First-principles data

Task: estimate the DFT-r2SCAN result for Y3Sc2GaN6 [C2/m].
Answer: heat of formation -1.63 eV atom⁻¹

Task: estimate the DFT-HSE06 result for ZrTiAl6 [P4/mmm] (remark: doubtful: it includes the strain energy of another functional's geometry).
Answer: heat of formation -0.47 eV atom⁻¹

Q: What does DFT-HSE06 give for BaZn2Si2 [I4/mmm] (remark: doubtful: it includes the strain energy of another functional's geometry)?
A: The heat of formation is -0.32 eV atom⁻¹.

Q: What does DFT-HSE06 give for RuCu [I4_1/amd] (remark: doubtful: it includes the strain energy of another functional's geometry)?
A: The heat of formation is 0.33 eV atom⁻¹.